Calculated properties

formula & system & functional & remark & average inverse phonon lifetime due to defects at 0.5 THz [ns⁻¹] & average inverse phonon lifetime due to defects at 1 THz [ns⁻¹] & average inverse phonon lifetime due to defects at 1.5 THz [ns⁻¹] & average inverse phonon lifetime due to defects at 2 THz [ns⁻¹] & average inverse phonon lifetime due to defects at 3 THz [ns⁻¹] & average inverse phonon lifetime due to defects at 4 THz [ns⁻¹] \\
\hline
bixbyite In$_2$O$_3$ & P$_{\mathrm{i}}$, +5 charge state, 1 × 10²⁰ defects per cm³, excluding phonon scattering by free carriers & r2SCAN + T-matrix and Boltzmann transport & this method missed its lab check on dopants that give free carriers; the defect's scattering is probably a little low; rough, as an atom is too loosely held to be harmonic & 2.0 & 90 & 230 & 230 & 240 & 220 \\